Task: estimate the r2SCAN+rVV10 result for h-BN [P63/mmc].
Answer: formation energy -1.4 eV per atom
In experiments on BN (P63/mmc), the formation enthalpy is -254 kJ/mol (hexagonal (graphite-like)).

Task: estimate the r²SCAN result for CoGeTeO6 [P42nm].
Answer: formation energy -1.4 eV per atom

Q: What does r²SCAN give for Lu3O [P-3m1]?
A: The formation energy is -1.5 eV per atom.

Q: What does r2SCAN+rVV10 give for KIn2 [Imma]?
A: The formation energy is -0.3 eV per atom.

Q: What does r2SCAN+rVV10 give for BaBi2Ru8O24 [Cm]?
A: The formation energy is -1.3 eV per atom.

Q: What does r²SCAN give for V3Mn4Co [Im-3m]?
A: The formation energy is -0.2 eV per atom.

Task: estimate the GGA-PBEsol result for Ba2Ti3TaAs4O2 [Cmmm].
Answer: formation energy -1.5 eV per atom

Task: estimate the r2SCAN+rVV10 result for Na2HgSn2F12 [R-3].
Answer: formation energy -2.7 eV per atom

Task: estimate the r²SCAN result for Mo2ZnSi2 [P4/mbm].
Answer: formation energy -0.2 eV per atom

Q: What does r²SCAN give for Co15Ni2Sn [P4/mmm]?
A: The formation energy is 0.0 eV per atom.

Q: What does r²SCAN give for GaAsSe [Pnma]?
A: The formation energy is -0.5 eV per atom.

Q: What does r²SCAN give for TaZn2Al [P4/mmm]?
A: The formation energy is -0.2 eV per atom.

Q: What does r2SCAN+rVV10 give for CuAl5Te8 [Pm] (nonmagnetic calculation)?
A: The formation energy is -0.5 eV per atom.

Task: estimate the r²SCAN result for Ta7MoN8 [P-6].
Answer: formation energy -1.2 eV per atom

Task: estimate the HSE result for SmHfTaO6 [P212121].
Answer: formation energy -3.4 eV per atom

Task: estimate the r²SCAN result for Mn7As8 [Fm-3m].
Answer: formation energy -0.3 eV per atom